TASK gives KNaCaSn in F-43m a harmonic mean of the directional hole effective masses of 0.518 m₀.
r2SCAN meta-GGA predicts that Mg3Hf2ZrO9 in Cmmm (remark: doubtful) has a harmonic mean of the directional hole effective masses of 0.637 m₀.